Simulation summary

DFT (PBE) gives orthorhombic DyNiO3 in Pnma, #62 (remark: 4f moments left out) a net magnetization of 0.20 μB per atom.
r2SCAN+rVV10 gives tetragonal RbCrF4 in P4/mbm, #127 a ΔE_f of -3.18 eV/atom.
DFT (PBE) predicts that orthorhombic Ba2EuMg3Ag3 in Amm2, #38 has a net magnetization of 0.00 μB per atom.
r2SCAN, harmonic predicts that tetragonal LiLaSiO4 in I-4, #82 has a r2SCAN frequency of the lowest optical mode at Γ (negative values denote imaginary frequencies) of 168 cm^-1, a r2SCAN wavenumber of the highest optical mode at Γ excluding the non-analytical term of 886 cm^-1, a lowest cell-doubling phonon frequency (r2SCAN, negative if imaginary) of 78 cm^-1, a softest unstable phonon frequency calculated with the r2SCAN functional (negative, or 0 if there is none) of 0 cm^-1, a phonon cutoff frequency from r2SCAN of 990 cm^-1 and an avg. phonon freq. (DFT, r2SCAN) of 438 cm^-1.